First-principles data

With r2SCAN+rVV10, we obtain for CaC2S2O6F6 (calcium trifluoromethanesulfonate) [R-3] a magnetization M of 0.00 Bohr magnetons per atom.
Calculations on Sm3Re2O9 (samarium rhenium oxide) [P-1] with HSE06 hybrid DFT (remark: 4f levels left out) yield a calculated E_g (direct) of 1.27 eV and a calculated band gap with SOC of 1.07 eV.
Calculations on intermetallic NiPd5Pt2 [P4/mmm] with r2SCAN meta-GGA yield a rigidity modulus of 73 GPa and a modulus of elasticity of 195 GPa.
With r2SCAN meta-GGA, we obtain for Al4Nb3O14 [P-1] a bulk modulus B of 211 GPa.
With r2SCAN meta-GGA, we obtain for Th3Te [P4/nmm] a mass per unit volume of 10.51 g/cm³, an energy relative to competing phases of 115 meV atom⁻¹, an atomisation energy per atom of 5.53 eV/atom and a total DOS at the Fermi energy of 1.20 per eV per atom.
Calculations on Gd2MgZrO6 (gadolinium magnesium zirconium oxide) [R3] with HSE06 hybrid DFT yield a calculated E_g (direct) of 6.17 eV, a mass per unit volume of 6.73 g/cm³ and an energy relative to competing phases of 68 meV atom⁻¹.
Calculations on Ag2CdO4 [I41/amd] with r2SCAN meta-GGA yield a magnetization M of 0.00 Bohr magnetons per atom.
Calculations on RaCO3 [Pmmn] with HSE06 hybrid DFT yield a calculated E_g (direct) of 6.79 eV.